Computed values

[optB86b-vdW] Ag2Li (P2/m, No. 10), (0 0 1) slab, 13.5 Å film: DOS near E_F (about ±0.2 eV) = 0.309 states/eV per atom
[GGA-PBEsol] C3Ta2V (Immm, No. 71), (0 1 0) slab, 6.5 Å film: E_surf = 1.71 J m-2
[GGA-PBE] AgCu2Sn (P2_1/m, No. 11): cell volume per atom = 16.3 Å³ per atom
[GGA-PBEsol] pyrite-type osmium diselenide: unit-cell edge length a = 5.943 Å, calculated density = 11.02 g/cm³, average nearest-neighbour interatomic distance = 2.469 Å, shortest nearest-neighbor distance = 2.469 Å [experimental value: a = 5.945 Å (pyrite type)]
[HSE06 hybrid DFT] α-magnesium dihydride (P4_2/mnm, No. 136), (0 0 1) slab, 4.5 Å film: VBM depth below vacuum = 5.71 eV
[PBE+D3(BJ)] BrNNb (P3m1, No. 156), 2D sheet, 3 layers (remark: doubtful): workfunction = 4.67 eV
[r2SCAN meta-GGA] ordered WSe0.5Te1.5 (Pm, No. 6), neutral H_i defect, 24-atom cell, from the pure elements (remark: doubtful: it includes the strain energy of another functional's geometry): E_form = 0.79 eV
[HSE06@PBE] HfNb2O8Sr (Cm, No. 8): calculated band gap = 4.79 eV
[HSE06 hybrid DFT] CeO6Th2 (Immm, No. 71), (0 0 1) slab, 11.7 Å film: calculated band gap = 3.33 eV
[MACE-MPA-0 (machine-learned potential)] FePt2Ni (Pmmm), (110) surface, 4.3 Å film (remark: doubtful): E_surf = 1.65 J m-2
[GGA-PBE] SnS2 (stannic sulfide), neutral Vac_S defect in a sheet, 36-atom cell, Sn-rich: E_form = 0.97 eV
[DFT-LDA] CsPbBr3 (caesium lead bromide) (I4/mcm, No. 140), (1 0 0) slab, 11.9 Å film: electron affinity = 3.85 eV
[r2SCAN+rVV10] orthorhombic SnTi3, (0 0 1) slab, 9.4 Å film: DOS near E_F (about ±0.2 eV) = 1.243 states/eV per atom
[HSE06@PBE] ordered GaP0.5As0.25Sb0.25 (Cm, No. 8), (0 1 0) slab, 8.0 Å film: calculated band gap = 1.57 eV
[DFT-LDA] AgCuNiSn (F-43m, No. 216), (1 1 0) slab, 6.6 Å film: workfunction = 4.90 eV
[r2SCAN meta-GGA] Mo3Se4Te2, 2D sheet (remark: doubtful: it includes the strain energy of another functional's geometry): heat of formation = -0.57 eV atom⁻¹
[r2SCAN meta-GGA] B4N3P (Cm, No. 8), (0 1 0) slab, 4.1 Å film: electron affinity = 5.57 eV
[DFT-LDA] ordered InSb0.5As0.25P0.25 (P-42m, No. 111) (remark: doubtful: it includes the strain energy of another functional's geometry): formation energy referenced to the P-43m phases of In4Sb3As and In4AsP3 = 24.22 meV per atom
[GGA-PBEsol] C2HfNb (P4/mmm, No. 123), neutral Vac_Nb defect, 32-atom cell, from the pure elements: E_form = 6.45 eV
[GGA-PBEsol] ordered InGa0.5Al0.5O3 (P-6m2, No. 187), neutral Vac_In defect, 30-atom cell: mean outward NN displacement Δr around the defect = 0.250 Å, displacement d_max of the most displaced host atom = 0.269 Å
[HSE06+D3(BJ)-ATM] ordered Sc0.75In0.25N (P4/mmm, No. 123), (1 1 0) slab, 6.8 Å film: calculated band gap = 2.00 eV
[rev-vdW-DF2] BrGe2P (Pmn2_1, No. 31) (remark: doubtful: the k-points may have missed a band edge, or a crossing of bands): electron band mass = 0.28 m₀
[GGA-PBEsol] CNTi2 (R-3m, No. 166), (10-10) slab, 5.2 Å film: E_surf = 3.90 J m-2
[RPBE] EuGe2-type barium silicide, (11-20) slab, 8.2 Å film (remark: doubtful: it includes the strain energy of another functional's geometry): E_surf = 0.32 J m-2
[HSE06 hybrid DFT] ScSbSeSTe, sheet: calculated band gap = 1.99 eV
[PET-OMat-S (machine-learned potential)] LaSbTe (P4/nmm, No. 129), (1 0 0) slab, 4.4 Å film: E_surf = 0.46 J m-2
[GGA-PBE] CrMo2B12 (Immm) (remark: doubtful: it includes the strain energy of another functional's geometry): formation energy referenced to the Immm phases of CrB4 and MoB4 = 17.27 meV per atom
[GGA-PBE] CoH6VZr2 (Amm2, No. 38), (0 1 0) slab, 3.6 Å film: workfunction = 3.36 eV
[PET-OMAD-S (machine-learned potential)] LiZnPTeSe3 (P1): polycrystalline shear wave velocity = 1.578 km s⁻¹, Debye temperature derived from elastic moduli = 177.8 K
[HSE06 hybrid DFT] CsO6SbW (Imma, No. 74): calculated band gap = 4.27 eV
[GGA-PBEsol] Bi2BrI5, sheet: heat of formation = -0.70 eV atom⁻¹
[PBE0@PBE] BaHCl (barium hydride chloride), slab cut parallel to the (100) plane, about 9 Å thick, with Ca for the outermost Ba: electron affinity = 1.16 eV